First-principles data

formula	space group	method	density [g/cm³]	energy above competing phases [meV/atom]	cohesive energy [eV/atom]	states at Fermi level [per eV per atom]
intermetallic Rh3ZnAl2	P-3m1	r2SCAN meta-GGA	8.98	-2	5.14	0.20